Computed values

Calculations on the reaction Ru(acac)2(CO)2* → Ru(CH3C(O)CC(CH3)O)(acac)(CO)2* + H* on Al-terminated RuAl(100) precovered with 4.3 C2H5 per nm² (1.61 nm² cell, acac: acetylacetonate) with harmonic transition-state theory on RPBE//rev-vdW-DF2 (remark: may be too fast, as any rise to the separated fragments isn't counted; the reactant is unbound in this method, so this means little) yield a log₁₀ of the forward rate constant k_f (s⁻¹) at 200 °C of 8.8, a log₁₀ of the forward rate constant k_f (s⁻¹) at 300 °C of 9.6 and a log₁₀ of the forward rate constant k_f (s⁻¹) at 400 °C of 10.1.
With r²SCAN, we obtain for InAlP₂ (P-4m2) with 6.25% of the P sites occupied by O (1.4×10²¹ cm⁻³) (ordered alloy, periodic array of neutral dopants, at the undoped r2SCAN lattice, no spin-orbit coupling) (remark: not checked against measurements) a calculated average energy above E_v of the dopant-induced gap band in the minority-spin channel of 1.16 eV, a calculated bottom of the in-gap minority-spin impurity band, measured from the valence band maximum of 0.75 eV, a calculated in-gap impurity band (IB) upper edge for minority spin (VBM = 0) of 1.26 eV, a minority-spin (↓) in-gap IB filling of 0.0 %, a proportion of the impurity-induced minority-spin gap states residing on oxygen of 10 % and a total projected weight on O's neighbors of the in-gap impurity states in the minority spin channel of 45 %.
Calculations on a Si dangling bond (backed by three Si, a centre of the Pb family) near the interface of SiO₂ on (001) silicon (model 2) (1.1 Å into the Si from interface 1, total charge 0, reaction: Si-H → bare Si + H in a nearby bond) with r2SCAN + harmonic transition-state theory (remark: one path at one site in one model; only H's modes are counted; no tunnelling; the same calculation in HSE06 missed its lab check) yield a forward kinetic isotope effect, k_H/k_D, at 125 °C of 2.0, a forward kinetic isotope effect, k_H/k_D, at 400 °C of 1.6, a hydrogen-to-deuterium isotope effect on the backward reaction rate at 125 °C of 1.8 and a hydrogen-to-deuterium isotope effect on the backward reaction rate at 400 °C of 1.6.
Calculations on a missing As atom near the interface of Al₂O₃ on In₀.₅Ga₀.₅As(001) terminated by cations (4.9 Å into the In0.5Ga0.5As from interface 1, the upper cation-terminated (001) face of In0.5Ga0.5As against Al2O3, at a site bonded to 2 Ga + 2 In, Fermi level at the VBM of In0.5Ga0.5As, against grey As) with r²SCAN (remark: one site in one model; not checked against measurements) yield a formation energy of the -1 charge state of 3.37 eV.
With PW6B95-D3(BJ)//ωB97X-D3(BJ), we obtain for the reactant complex of the gas-phase protolysis Sc(Me-amd)Cp2 + N2H4 → Sc(Me-amd)(NH2NH)Cp + CpH (singlet; Me-amd: N,N'-dimethylacetamidinate) (remark: not checked against measurements) a relative enthalpy ΔH at 298 K (isolated reactants taken as zero) of -42.7 kJ/mol.
Calculations on an ordered monolayer of the phosphonic acid C10H6F17O3P (R-PO(OH)2 → RPO3H* + ½ H2, R = 1H,1H,2H,2H-perfluorodecyl) on Al(111) (clean surface) (2.9 molecules per nm², 1 per cell) with rev-vdW-DF2 (remark: this kind of calculation missed its lab check; such tilts were far too large) yield a θ_tilt of the chains (vs surface normal) of 48 deg.
Calculations on the dissociation of adsorbed CH₃CH(CH₃)OH into adsorbed CH₃C(CH₃)OH and H on F-precovered Ru(0001) (11.8 F atoms per nm²) (1.02 nm² cell) with RPBE//rev-vdW-DF2 (remark: the barrier may be too high, as the path starts above the reactants' lowest state; the barrier may be too low, as DFT didn't follow the whole path) yield an activation energy from the adsorbed reactant of 1.47 eV.
Calculations on an N vacancy with added H near the Al₂O₃/Al₀.₂₅Ga₀.₇₅N(0001) interface (1.5 Å into the Al0.25Ga0.75N from interface 1, the Ga face, (0001), of Al0.25Ga0.75N against Al2O3) with HSE (remark: one site in one model; includes a wider rearrangement of the stack; not checked against measurements) yield an energy released on binding a free H atom, with the defect in charge state 0 both before and after of 2.66 eV.
With HISS, we obtain for As on O's site in wurtzite ZnO (P63mc) (net spin 1 μB at charge +4 and 0 μB at charge +3) (remark: it has rearranged away from the named sites; one charge is never the lowest (negative U); the same atoms are lower as another defect; an unsure charge correction; from an extrapolated curve; such barriers missed their lab check, and real ones can be far lower) a ΔE_b for electron capture, q = +4 (classical, from potential energy curves along the configuration coordinate) of 0.52 eV.
Calculations on P-4m2 GaAlAs₂ with 3.4×10²⁰ C atoms/cm³ occupying 3.12% of the Al positions (ordered alloy, periodic array of neutral dopants, at the undoped r2SCAN lattice, no spin-orbit coupling) with LAK on r2SCAN geometries (remark: not checked against measurements; one dopant per cell can't show mixed charge states) yield a number of free charge carriers in the host bands per impurity atom of 0.00.
With rev-vdW-DF2, we obtain for the reaction Co(tmeda)Cl2* → Co(CH3N(CH2)CH2CH2N(CH3)CH3)Cl2* + H* on Si-terminated CoSi2(111) precovered with 8.1 H per nm² (1.49 nm² cell, tmeda: tetramethylethylenediamine) (remark: this method missed its lab check on clean surfaces' barriers; the layer has a lower arrangement that the search missed; the barrier may be far too high, as the path may not begin at the reactant's lowest pose; the clean surface was searched harder than the layer; the clean surface's value is doubtful) a ΔE_TS relative to the clean surface (gas-phase reference for both) of 0.93 eV.
With r2SCAN+rVV10, we obtain for an N atom (in C9H24N3Ti; bonded to 2 C and Ti; one of 2 alike) of reacted Ti(NEtMe)4 (split into C9H24N3Ti (on Si and Ti) and C3H8N (on Ti)) on clean C54 TiSi₂(001) surface (coverage 0.64 per nm²) (remark: the thin slab distorts; the surface is metastable, as it has a lower form; other products may be lower) a shortest N–C bond length of 1.45 Å, a distance from N to its farthest bonded C neighbor of 1.46 Å, a N–Ti bond length of 1.95 Å and a z − z(top heavy atom of the adsorbate-free surface) of 3.4 Å.
Calculations on a chromium dopant on a tantalum site (Cr_{Ta}) in ferroelectric Bi₂O₉SrTa₂ with r²SCAN yield a local magnetic moment on the Cr atom in charge state -2, within its PAW sphere of 2.58 μ_B.
With LAK ΔSCF on r2SCAN geometries, we obtain for a Ga atom (with a share of the trapped electrons; neighbours O at 1.89, 1.91 and 1.94 Å; nearest metal Ga at 2.72 Å; 1.71 Å from the defect) at an O vacancy (charge 0; the missing O was bonded to 2 Ga and 1 Zn; nearest metals Ga at 1.5 Å, Ga at 1.7 Å, Zn at 2.6 Å, Zn at 3.2 Å and Ga at 3.6 Å) in amorphous Ga-Zn oxide (Ga:Zn = 2:1) (remark: not checked against measurements; a learned potential made the glass) a Ga 2p binding energy relative to the average for gallium in the defect-free film of -0.01 eV.
Calculations on the band of the Si-O stretch of O bonded to Hf and Si (one mode per cell) at the reacting site after the step O-H* + SiCl4 → O-SiCl3* + HCl on hydroxylated m-HfO₂(1̄11) (2.3 terminal OH and 2.3 μ-OH per nm²) (1.3 nm² cell) with GGA-PBEsol (remark: such values missed their lab check in r2SCAN+rVV10; the product may have lower forms) yield a vibrational frequency in the harmonic approximation of 886 1/cm.
With PBEsol ΔSCF on r2SCAN+rVV10 geometries, we obtain for a C atom (in C6H16HfN2; bonded to 3 H and C; 2.7 Å above the adsorbate-free surface's top heavy atom) of the adsorbed product of the step O-H* + O-Hf(NEtMe)3* → (O)2Hf(NEtMe)2* + HNEtMe (earlier: Hf(NEtMe)4 binds at O-H and loses NEtMe as HNEtMe) on amorphous InGaZnO₄ surface with OH at an areal density of 6.9 nm⁻² (coverage 0.86 per nm²) (remark: not checked against measurements; one small patch, and a learned potential made the glass; the surface is metastable, as it has a lower form; the product may have lower forms) a carbon 1s core-electron binding energy shift (ΔCEBE) from the C site with 3 H and one C as bonded neighbours in an isolated TEMAH molecule of 0.15 eV.
Calculations on an Pt self-adatom at a close-packed step on Pt(100) with transition-state theory on RPBE with r2SCAN+rVV10's prefactor (remark: the same calculation in r2SCAN+rVV10 missed its lab check on barriers; the prefactor is assumed, and may be tenfold off) yield a Γ_ex per path for step descent at 25 °C of 0.00059 s⁻¹, a Γ_ex per path for step descent at 100 °C of 0.79 s⁻¹, a Γ_ex per path for step descent at 250 °C of 2900 s⁻¹ and a Γ_ex per path for step descent at 400 °C of 270000 s⁻¹.
With G0W0@ωB97X-D3(BJ)//ωB97X-D3(BJ), we obtain for gaseous CH2(SiMe3)2 (name: bis(trimethylsilyl)methane) (remark: not checked against measurements) an IE of occupied level 13, numbered from the top with degenerate levels merged of 21.4 eV, an IE of occupied level 14, numbered from the top with degenerate levels merged of 21.9 eV and an IE of occupied level 15, numbered from the top with degenerate levels merged of 23.0 eV.
With ωB97X-D3(BJ), we obtain for the gas-phase reaction Ga(CH₃)I₂ + HI → GaI₃ + CH₄ an activation entropy at 298 K and 1 bar relative to the separated reactants on the singlet surface of -153.6 J/(mol K) and a ΔE_ZPE (singlet TS minus separated reactants) of -0.7 kJ/mol.
With r²SCAN, we obtain for cubic Al₂Pt (Fm3̄m, #225) (fluorite-type structure, in uniaxial strain normal to (110), lateral lattice held) a stiffness of the softest long-wavelength acoustic mode at a tensile strain of 12% of 20.0 GPa and a stiffness of the softest long-wavelength acoustic mode at a tensile strain of 15% of 14.2 GPa.
Calculations on the reaction ScCp3* + H* → ScCp2* + CpH* on Al/Sc-terminated Al3Sc(111) precovered with 6.9 H per nm² (2.03 nm² cell) with optB88-vdW//rev-vdW-DF2 (remark: the same calculation in rev-vdW-DF2 missed its lab check on clean surfaces' barriers; the surface itself rearranges; the search may have missed a lower arrangement of the layer; a lower path, on which other bonds change too, may exist; only an estimate, as no saddle converged; the clean surface's cell may differ in width; the clean surface's value is doubtful) yield a ΔE_TS relative to the clean surface (gas-phase reference for both) of 0.90 eV.
Calculations on an added carbon atom in amorphous Ru₈₀P₂₀ (in one cell, at the highest saddle of the easiest endless path, with nearby atoms Ru 1.90, Ru 1.91, Ru 1.95, Ru 2.37 Å away, without zero-point energy) with RPBE on rescaled r2SCAN geometries (remark: not checked against measurements; for H in metallic glasses such barriers are mostly above the measured ones; a learned potential made the glass) yield an E_P per atom, from diamond of 1.77 eV and an activation energy of the diffusion coefficient of 1.31 eV.
With GGA-PBEsol, we obtain for a single Ta adatom on Ti(0001) under 1.5% of biaxial compression (remark: not checked against measurements; the program warned about an electronic state; functionals disagree on its spin) a hopping barrier along the easiest diffusion direction of 0.064 eV.
With DD-RSH-CAM, we obtain for an arsenic dopant on a nitrogen site (As_{N}) in monoclinic Al₇BN₈ (Cm, #8) (an ordered alloy, on the 2a site with 1 B + 3 Al neighbours at a mean 1.83 Å) (remark: this charge state isn't settled) a nearest-neighbor As-B distance (charge state -2) of 2.02 Å and an off-center distance of the As dopant, charge state -2 of 0.05 Å.